- ZnAgCuMg (F-43m, No. 216): r2SCAN formation enthalpy -0.08 eV per atom
- Mn2SrS4 (Fdd2, No. 43): r2SCAN formation enthalpy -1.32 eV per atom
- Rh2Zn4GeSi (P-6m2): r2SCAN formation enthalpy -0.38 eV per atom
- Cs3PbPu2O9 (Cm): r2SCAN formation enthalpy -2.24 eV per atom
- CaBaGeS4 (P21/m, No. 11): r2SCAN+rVV10 formation enthalpy -1.66 eV per atom
- cubic potassium hexabromostannate(IV) (Fm-3m, No. 225): r2SCAN+rVV10 formation enthalpy -1.35 eV per atom; vs observed: K2SnBr6 (phase not stated): formation enthalpy = -1218 kJ/mol, or -1.4026 eV/atom (298 K)
- RbAlSe2O8 (P-3m1, No. 164): r2SCAN formation enthalpy -1.44 eV per atom
- Ga2V3TiC2 (P3m1, No. 156): r2SCAN formation enthalpy -0.65 eV per atom
- U2CrK2Se6 (C2/m, No. 12): r2SCAN+rVV10 formation enthalpy -1.39 eV per atom
- Hf2MgSc2 (R-3m, No. 166): r2SCAN formation enthalpy 0.04 eV per atom
- Am3AlO6 (Cmc21, No. 36): r2SCAN formation enthalpy -3.24 eV per atom
- GaIn2Sc3 (P4/mmm, No. 123): r2SCAN formation enthalpy -0.58 eV per atom
- Y3LaP4 (Cmmm, No. 65): r2SCAN formation enthalpy -1.84 eV per atom
- Pt9FeHf2 (P4/mmm, No. 123): r2SCAN formation enthalpy -0.87 eV per atom
- α-cerous sulfide (Pnma, No. 62): r2SCAN formation enthalpy -2.42 eV per atom; vs observed: Ce2S3 (cubic, I-43d): formation enthalpy = -284 kcal/mol (298 K)
- Mn3Pd5 (Cmmm): r2SCAN formation enthalpy -0.48 eV per atom